Simulation summary

## Mg2CdZnO4 (P4/mmm), neutral magnesium vacancy (V_Mg) (site 1 of 2), 32-atom host supercell, chemical potentials taken from the elemental phases
GGA-PBEsol results
defect formation energy: 7.2 eV

## MgLa2Y (I-4m2), neutral magnesium-on-lanthanum antisite (Mg_La) (site 2 of 2), 36-atom host supercell, chemical potentials taken from the elemental phases
SevenNet-0 (machine-learned potential) results
defect formation energy: -0.2 eV

## Sc2IrCu (P4/mmm), neutral scandium vacancy (V_Sc), 32-atom host supercell, chemical potentials taken from the elemental phases
PET-OMat-S (machine-learned potential) results
defect formation energy: 2.8 eV

## Rh2Sb (Pnma), neutral antimony-on-rhodium antisite (Sb_Rh) (site 2 of 2), 24-atom supercell, Rh-rich conditions
r²SCAN results
defect formation energy: 4.1 eV